Simulation summary

Task: estimate the r2SCAN+rVV10//rev-vdW-DF2 result for Mo(321) with adsorbed (CH3)3CNH2 (remark: the same calculation in rev-vdW-DF2 missed its lab check on binding energies).
Answer: harmonic free energy of adsorption at 10 Pa (200 °C) -0.43 eV, harmonic free energy of adsorption at 10 Pa (300 °C) -0.17 eV and harmonic free energy of adsorption at 10 Pa (400 °C) 0.10 eV

Q: What does r2SCAN+rVV10//rev-vdW-DF2 give for surface-bound C6H6 on silicon-terminated Mo5Si3(110) (remark: the same calculation in rev-vdW-DF2 missed its lab check on binding energies)?
A: The harmonic free energy of adsorption at 10 Pa (200 °C) is 0.65 eV, the harmonic free energy of adsorption at 10 Pa (300 °C) is 0.92 eV and the harmonic free energy of adsorption at 10 Pa (400 °C) is 1.19 eV.

Q: What does r2SCAN+rVV10//rev-vdW-DF2 give for Ru(0001) with adsorbed RuF5 (remark: the same calculation in rev-vdW-DF2 missed its lab check on binding energies)?
A: The harmonic free energy of adsorption at 10 Pa (200 °C) is -3.49 eV, the harmonic free energy of adsorption at 10 Pa (300 °C) is -3.20 eV and the harmonic free energy of adsorption at 10 Pa (400 °C) is -2.92 eV.

Q: What does optB88-vdW//rev-vdW-DF2 give for Hacac adsorbed on Al/Sc-terminated Al3Sc(111) (Hacac: acetylacetone (enol)) (remark: the same calculation in rev-vdW-DF2 missed its lab check on binding energies)?
A: The harmonic free energy of adsorption at 10 Pa (200 °C) is -0.40 eV, the harmonic free energy of adsorption at 10 Pa (300 °C) is -0.11 eV and the harmonic free energy of adsorption at 10 Pa (400 °C) is 0.18 eV.

Q: What does rev-vdW-DF2 give for Ir(111) with adsorbed CH3F (remark: this method missed its lab check on binding energies)?
A: The harmonic free energy of adsorption at 10 Pa (200 °C) is 0.77 eV, the harmonic free energy of adsorption at 10 Pa (300 °C) is 0.96 eV and the harmonic free energy of adsorption at 10 Pa (400 °C) is 1.15 eV.

Q: What does rev-vdW-DF2 give for AlH2(CH3) on Al/Ni-terminated NiAl(110) (remark: this method missed its lab check on binding energies)?
A: The harmonic free energy of adsorption at 10 Pa (200 °C) is -0.84 eV, the harmonic free energy of adsorption at 10 Pa (300 °C) is -0.58 eV and the harmonic free energy of adsorption at 10 Pa (400 °C) is -0.32 eV.

Q: What does rev-vdW-DF2 give for SiH3CH3 on Ni/Si-terminated NiSi(111) (remark: this method missed its lab check on binding energies)?
A: The harmonic free energy of adsorption at 10 Pa (200 °C) is 0.66 eV, the harmonic free energy of adsorption at 10 Pa (300 °C) is 0.87 eV and the harmonic free energy of adsorption at 10 Pa (400 °C) is 1.07 eV.

Q: What does rev-vdW-DF2 give for surface-bound TaF4 on aluminum-terminated Al3Ta(110) (remark: this method missed its lab check on binding energies)?
A: The harmonic free energy of adsorption at 10 Pa (200 °C) is -1.68 eV, the harmonic free energy of adsorption at 10 Pa (300 °C) is -1.39 eV and the harmonic free energy of adsorption at 10 Pa (400 °C) is -1.11 eV.

Q: What does r2SCAN+rVV10//rev-vdW-DF2 give for surface-bound SiCl2 on silicon-terminated TaSi2(10-12) (remark: the same calculation in rev-vdW-DF2 missed its lab check on binding energies)?
A: The harmonic free energy of adsorption at 10 Pa (200 °C) is -1.03 eV, the harmonic free energy of adsorption at 10 Pa (300 °C) is -0.78 eV and the harmonic free energy of adsorption at 10 Pa (400 °C) is -0.53 eV.

Q: What does rev-vdW-DF2 give for SiF3CH3 adsorbed on Si-terminated tetragonal MoSi2(112) (remark: this method missed its lab check on binding energies)?
A: The harmonic free energy of adsorption at 10 Pa (200 °C) is 0.83 eV, the harmonic free energy of adsorption at 10 Pa (300 °C) is 1.06 eV and the harmonic free energy of adsorption at 10 Pa (400 °C) is 1.28 eV.

Q: What does RPBE//rev-vdW-DF2 give for surface-bound C2H4 on silicon-terminated NiSi2(111) (remark: the same calculation in rev-vdW-DF2 missed its lab check on binding energies)?
A: The harmonic free energy of adsorption at 10 Pa (200 °C) is 0.68 eV, the harmonic free energy of adsorption at 10 Pa (300 °C) is 0.94 eV and the harmonic free energy of adsorption at 10 Pa (400 °C) is 1.19 eV.

Q: What does optB88-vdW//rev-vdW-DF2 give for CH3CHO on Al/Co-terminated CoAl(110) (remark: the same calculation in rev-vdW-DF2 missed its lab check on binding energies)?
A: The harmonic free energy of adsorption at 10 Pa (200 °C) is -0.10 eV, the harmonic free energy of adsorption at 10 Pa (300 °C) is 0.18 eV and the harmonic free energy of adsorption at 10 Pa (400 °C) is 0.46 eV.

Q: What does RPBE//rev-vdW-DF2 give for RhCl3 on Al/Rh-terminated RhAl(110) (remark: the same calculation in rev-vdW-DF2 missed its lab check on binding energies; some starts fell apart, so it may be short-lived)?
A: The harmonic free energy of adsorption at 10 Pa (200 °C) is -1.60 eV, the harmonic free energy of adsorption at 10 Pa (300 °C) is -1.32 eV and the harmonic free energy of adsorption at 10 Pa (400 °C) is -1.05 eV.

Task: estimate the r2SCAN+rVV10//rev-vdW-DF2 result for AlH2(dmap) adsorbed on Al-terminated θ-CuAl2(001) (dmap: 1-dimethylamino-2-propoxide) (remark: the same calculation in rev-vdW-DF2 missed its lab check on binding energies).
Answer: harmonic free energy of adsorption at 10 Pa (200 °C) -1.03 eV, harmonic free energy of adsorption at 10 Pa (300 °C) -0.73 eV and harmonic free energy of adsorption at 10 Pa (400 °C) -0.44 eV

Task: estimate the optB88-vdW//rev-vdW-DF2 result for Rh(211) with adsorbed SiO (remark: the same calculation in rev-vdW-DF2 missed its lab check on binding energies).
Answer: harmonic free energy of adsorption at 10 Pa (200 °C) -2.53 eV, harmonic free energy of adsorption at 10 Pa (300 °C) -2.28 eV and harmonic free energy of adsorption at 10 Pa (400 °C) -2.03 eV

Q: What does rev-vdW-DF2 give for CH3I on Al/Ir-terminated IrAl(110) (remark: this method missed its lab check on binding energies)?
A: The harmonic free energy of adsorption at 10 Pa (200 °C) is 0.22 eV, the harmonic free energy of adsorption at 10 Pa (300 °C) is 0.44 eV and the harmonic free energy of adsorption at 10 Pa (400 °C) is 0.66 eV.